scission of NH3* into NH2* and H* on the (011) face of PtSi terminated by Si (axes b < a < c) was studied in r2SCAN+rVV10//rev-vdW-DF2 (remark: not checked against measurements), where its surface reaction energy ΔE, each adsorbate in its own cell equals -0.75 eV.
A substitutional Cd impurity at the Bi site in Aurivillius-phase strontium bismuth tantalate (space group Cmc21) was studied in DD-RSH-CAM (remark: this charge state isn't settled), where its nearest-neighbor Cd-O distance (charge state +1) equals 2.16 Å, its off-center distance of the Cd dopant, charge state +1 equals 0.24 Å, its nearest-neighbor Cd-O distance (charge state -1) equals 2.22 Å and its off-center distance of the Cd dopant, charge state -1 equals 0.13 Å.
The Mn impurity on the (111) surface of copper (space group Fm-3m) (Mn adatom attached to the close-packed B-type step (triangular microfacet) of unreconstructed vicinal (332), terrace width 11.7 Å, one Mn per 7.6 Å of step) was studied in PBEsol, where its local magnetic moment on Mn equals 4.1 Bohr magnetons.
the gas-phase reaction BH2Br → BBr + H2 was studied in transition-state theory on ωB97M(2)//PBE0-D3(BJ) with Lindemann falloff (remark: the same calculation in ωB97M-V missed its lab check on main-group rates), where its log10 k(T, p) in s⁻¹ for T = 300 °C, p = 100 Pa, bath gas N2 equals -23.7.